Simulation summary

crystal	system	method	remark	d_min(Mo–Mo) [Å]	upper end of the Mo–Mo bond-length range [Å]	surface–adsorbate Mo–N bond length [Å]
clean Mo(110)	surface Mo atom (bonded to 10 Mo, and to N of the adsorbate; 0.1 Å above the adsorbate-free surface's top heavy atom; one of 4 alike) beside the adsorbed product of the step Ti(NMe2)4 → Ti(NMe2)3* + NMe2*, surface coverage 0.89 nm⁻²	r²SCAN+rVV10	the product may have lower forms	2.73	3.19	2.23